Calculated properties

1. In diffusion along the Ir(111)/Ti-terminated TiN(111) coincidence interface, 16:13 surface unit cells, twist angle 13.9°, in-plane strain in TiN of 0.8% and 0.8%: r2SCAN (remark: this method missed its lab check; an idealized interface; metastable, as the host can rebuild around the defect) energy of the pair of substitutional In and a vacancy on Ir sites above the most stable state of In there 1.01 eV